First-principles data

VMnSb (space group P4/nmm)
functional: r²SCAN
mass density: 7.14 g/cc
energy above the convex hull of competing phases: 62 meV atom⁻¹
atomisation energy per atom: 3.67 eV/atom
electronic density of states at the Fermi level N(E_F): 0.72 per eV per atom